Calculated properties

* H2O2* decomposition to OOH* and H* on the (111) face of rhodium carrying 1.9 acetylacetonate groups per square nanometer, 1.57 nm² cell, acac: acetylacetonate: harmonic transition-state theory on RPBE//rev-vdW-DF2 (remark: any barrier to entering the layer is left out; only an estimate, as no saddle converged; may be too fast, as any rise to the separated fragments isn't counted; a reactant or product has no intact minimum; further bonds break past the saddle) log10 of the reaction probability per collision from the gas (300 °C, if the layer doesn't block it) -8.2
* dissociation of adsorbed SiH2I2 into SiHI2* and H* on Si-terminated MoSi2(112) (tetragonal phase) bearing 4.0 N(CH3)2 per nm², periodic surface cell of 1.24 square nanometres: harmonic transition-state theory on RPBE//rev-vdW-DF2 log10 of the reaction probability per collision from the gas (300 °C, if the layer doesn't block it) -24.6
* bare GaAs(110), N atom (bonded to 2 C and Ti, and to Ga of the surface; one of 2 alike) of intact adsorbed Ti(NMe2)4, coverage 0.74 per nm²: PBEsol ΔSCF on r2SCAN+rVV10 geometries (remark: not checked against measurements) core-level N 1s binding-energy shift (relative to N bonded to 2 C and Ti in gaseous Ti(NMe2)4) 0.74 eV
* CH3CHCHN(CH3)CH3(ads) on the mixed Ni–Si termination of NiSi(010) (unit cell edges b < a < c): optB88-vdW//rev-vdW-DF2 (remark: the same calculation in rev-vdW-DF2 missed its lab check on binding energies) harmonic free energy of adsorption at 10 Pa (200 °C) -0.42 eV, harmonic free energy of adsorption at 10 Pa (300 °C) -0.10 eV, harmonic free energy of adsorption at 10 Pa (400 °C) 0.21 eV